Calculated properties

| Crystal | Space group | Theory | Result |
|---|---|---|---|
| CsCu$_{3}$Zn$_{2}$V$_{2}$O$_{10}$Cl | C2 | r²SCAN+U | avg. Bader vol. (Cs) 41.3 Å3; avg. Bader vol. (Cu) 10.7 Å3; avg. Bader vol. (Zn) 10.2 Å3; avg. Bader vol. (V) 7.4 Å3; avg. Bader vol. (O) 15.3 Å3; avg. Bader vol. (Cl) 35.3 Å3 |
| Ru$_{4}$Al$_{13}$ | C2/m | r²SCAN | avg. Bader vol. (Ru) 37.4 Å3; avg. Bader vol. (Al) 8.6 Å3 |
| Hf$_{2}$FeSi$_{2}$ | P4/mbm | r²SCAN | avg. Bader vol. (Hf) 14.1 Å3; avg. Bader vol. (Fe) 15.0 Å3; avg. Bader vol. (Si) 18.0 Å3 |
| La$_{5}$CdSi$_{2}$ | I4/mcm | r²SCAN | avg. Bader vol. (La) 28.6 Å3; avg. Bader vol. (Cd) 41.5 Å3; avg. Bader vol. (Si) 29.7 Å3 |
| YMo2Ga2 | I4/mmm | r²SCAN | avg. Bader vol. (Y) 15.4 Å3; avg. Bader vol. (Mo) 18.6 Å3; avg. Bader vol. (Ga) 19.1 Å3 |
| C$_{7}$H$_{12}$N$_{2}$O$_{2}$ | P$\bar{1}$ | r²SCAN+rVV10 | avg. Bader vol. (C) 7.4 Å3; avg. Bader vol. (H) 5.7 Å3; avg. Bader vol. (O) 16.9 Å3; avg. Bader vol. (N) 13.7 Å3 |
| CoPtSbO$_{6}$ | P$\bar{3}$1c | r²SCAN+U | avg. Bader vol. (Co) 9.2 Å3; avg. Bader vol. (Pt) 12.0 Å3; avg. Bader vol. (Sb) 9.1 Å3; avg. Bader vol. (O) 11.7 Å3 |
| Mn$_{2}$CrO$_{4}$ | P$\bar{1}$ | r²SCAN+U | avg. Bader vol. (Mn) 9.9 Å3; avg. Bader vol. (Cr) 7.7 Å3; avg. Bader vol. (O) 12.3 Å3 |
| ordered Bi$_{2}$Te$_{1.5}$Se$_{1.5}$ | R3m | r²SCAN+rVV10 | avg. Bader vol. (Bi) 25.7 Å3; avg. Bader vol. (Te) 40.6 Å3; avg. Bader vol. (Se) 31.8 Å3 |
| AcZn$_{2}$AlSi | Imm2 | r²SCAN | avg. Bader vol. (Ac) 25.2 Å3; avg. Bader vol. (Zn) 18.6 Å3; avg. Bader vol. (Al) 13.1 Å3; avg. Bader vol. (Si) 25.8 Å3 |
| Sr2MnS2F2 | P-4m2 | r²SCAN | avg. Bader vol. (Sr) 16.9 Å3; avg. Bader vol. (Mn) 13.9 Å3; avg. Bader vol. (S) 31.0 Å3; avg. Bader vol. (F) 13.6 Å3 |
| Rb3Pb2CeS6 | C2/m | r²SCAN+rVV10 | avg. Bader vol. (Rb) 27.9 Å3; avg. Bader vol. (Pb) 23.8 Å3; avg. Bader vol. (Ce) 18.8 Å3; avg. Bader vol. (S) 32.5 Å3 |